According to HSE06, As at a substitutional site next to As at a substitutional site in cubic diamond (C) (remark: As_C–As_C(0) is lower with its parts further apart) has a charge-state transition level (+/0) referenced to the VBM of 3.86 eV and a charge-state transition level (+/0) under the CBM of 1.45 eV.
According to CAM-B3LYP, brunogeierite (Fe2GeO4) (on the r2SCAN+U structure) has a calculated band gap of 5.62 eV. Measurements on it find an optical gap of 2.3 eV (spinel, single crystal, approximate, optical absorption edge).
At the r2SCAN level, ZrMnNi (Imma) shows a spin wave stiffness D of 660 meV Å² and an exchange stiffness parameter of 16 pJ/m.
At the r2SCAN+rVV10 with HSE06 band edges level, a film of rhombohedral double perovskite Ba2BiSbO6 (10-14) on tetragonal CdZnTe2 (112) [zincblende (110)] (remark: this method missed its lab check) shows a conduction band offset Ec(Ba2BiSbO6) − Ec(CdZnTe2) of -0.24 eV.
According to r2SCAN, 197Au Mössbauer spectroscopy of Pd6AuZn2 (No. 136) has a quadrupole splitting (QS) at the Au site of -1.05 mm/s, a zz component of the Au electric-field-gradient tensor in its principal axis system of -9.93 ×10²¹ V/m² and an EFG asymmetry (Au) of 0.11.
According to r2SCAN with HSE06 band edges, a F-for-O substitution in ilmenite LiNbO3 has a charge-state transition level (+/0) under the CBM of 1.27 eV.
According to r2SCAN + spin-orbit coupling, FePd15Sn4 (No. 123) has a magnetocrystalline anisotropy K of -0.28 MJ/m³ and a magneto-crystalline anisotropy energy E_MCA of -0.54 meV per magnetic atom.
At the r2SCAN level, 197Au Mössbauer spectroscopy of YPtAu (No. 63) shows a quadrupole splitting (QS) at the Au site of -1.88 mm/s, a zz component of the Au electric-field-gradient tensor in its principal axis system of -17.7 ×10²¹ V/m² and an EFG asymmetry (Au) of 0.05.
At the r2SCAN level, La2PtAg (No. 11) shows a zz component of the Pt electric-field-gradient tensor in its principal axis system of 15.3 ×10²¹ V/m² and an EFG asymmetry (Pt) of 0.55.
At the r2SCAN level, Zr5Pt3 (No. 193) shows an energy of the lowest plasmon mode of 13.36 eV and a spectral width of the indefinite-permittivity range of 0.00 eV.
According to r2SCAN + spin-orbit coupling, Pb2CeMnO6 (C2/m) has an orbital magnetic moment of manganese with spins along [0.47 0 1] of -0.026 μ_B and a Mn orbital magnetic moment (spin quantization axis along b) of -0.025 μ_B.
According to r2SCAN, Mg2NiAu4 (I4/mmm) has a zz component of the Ni electric-field-gradient tensor in its principal axis system of 0.01 ×10²¹ V/m² and a zz component of the Au electric-field-gradient tensor in its principal axis system of 23.6 ×10²¹ V/m².